Simulation summary

Within DFT-r2SCAN, LiBiV2O7 (space group C2) (ε_[001] = +1.6%, uniaxial) (remark: doubtful) is found to have an electron effective mass m* of 2.11 mₑ.
Within DFT-PBEsol, hexagonal WO3 (space group P6/mmm) (+3% uniaxial strain along [1-100], other dimensions held) is found to have an electron effective mass m* of 0.25 mₑ. When unstrained WO3 (P21/c) is measured, the electron mass is 0.9 m_e (298 K, approximate value).
Within WC, GaNbC2 (space group P63mc) (+3% biaxial strain in the (11-20) plane, other dimensions held) (remark: doubtful: the gap is so narrow that the bands may be inverted) is found to have an electron effective mass m* of 0.35 mₑ.
Within DFT-PBE, ZrO2 (space group P42/nmc) is found to have an electron effective mass m* of 0.82 mₑ.
Within DFT-PBE, MgI2O6 (space group P2_1) (+6.75% shear, axes [010] and [001]) (remark: doubtful: the k-points may have missed a band edge, or a crossing of bands) is found to have an electron effective mass m* of 2.23 mₑ.
Within PBE+D3, Sr2HgGa2O6 (space group R-3m) is found to have an electron effective mass m* of 0.22 mₑ.
Within rVV10, In3GaSe3S (space group P3m1) (-1% biaxial strain in the (0001) plane) (remark: doubtful: the gap is so narrow that the bands may be inverted) is found to have an electron effective mass m* of 0.06 mₑ.
Within DFT-r2SCAN, pyrochlore Y2Ge2O7 (ε_[111] = +2.4%, uniaxial) is found to have an electron effective mass m* of 0.33 mₑ.
Within DFT-PBE, SnGe3Se4 (space group Pm) is found to have an electron effective mass m* of 0.22 mₑ.
Ga4As3P (space group Cm) ((001) biaxial strain, ε = -2%) was studied in PBE+D3+SOC, where its electron effective mass m* equals 0.15 mₑ. As measured, GaP0.25As0.75 (alloy, F-43m) has an electron mass of 0.15 m_e (5.7e+18 carriers per cm³, 300 K, n-type, reflectivity and Faraday rotation).
ZrSnO4 (space group Cmmm) was studied in DFT-PBE, where its electron effective mass m* equals 0.36 mₑ.
Within optB88-vdW, Zr2S3Se (space group P3m1) is found to have an electron effective mass m* of 0.70 mₑ.
KLaHf2O6 (space group Amm2) was studied in AM05, where its electron effective mass m* equals 0.58 mₑ.
Sr2AlNbO6 (space group P4/mmm) (-3% biaxial strain in the (100) plane) was studied in DFT-r2SCAN (remark: doubtful), where its electron effective mass m* equals 0.43 mₑ.
Within DFT (LDA), MgHgS2 (space group R3m) is found to have an electron effective mass m* of 0.09 mₑ.
Cd5HgTe6 (space group P3m1) was studied in DFT-PBEsol (remark: doubtful: the gap is so narrow that the bands may be inverted), where its electron effective mass m* equals 0.03 mₑ.
InAl3N4 (space group P3m1) (under 5 GPa pressure) was studied in PBE+D3(BJ), where its electron effective mass m* equals 0.32 mₑ.
Within BLYP, ScAlO3 (space group Cc) is found to have an electron effective mass m* of 0.67 mₑ.
Within rev-vdW-DF2, alpha-cristobalite-like CO2 (space group P41212) is found to have an electron effective mass m* of 1.00 mₑ.
Pb3CdSSe3 (space group R3m) ((0001) biaxial strain, ε = -1%) was studied in DFT-PBE (remark: doubtful), where its electron effective mass m* equals 0.13 mₑ.
Within DFT-PBE, GeSiO4 (space group Cm) ((100) biaxial strain, ε = -2%) is found to have an electron effective mass m* of 0.65 mₑ.
Within DFT-r2SCAN, calcite-type GaBO3 (space group R-3c) ((0001) biaxial strain, ε = +2.4%) is found to have an electron effective mass m* of 0.52 mₑ.
Cs2Pb2Cl3Br3 (space group P-4m2) was studied in DFT-PBE, where its electron effective mass m* equals 0.26 mₑ.
Within r2SCAN+rVV10, α-GeSe (space group Pnma) (ε_[001] = +1.5%, uniaxial) is found to have an electron effective mass m* of 0.25 mₑ.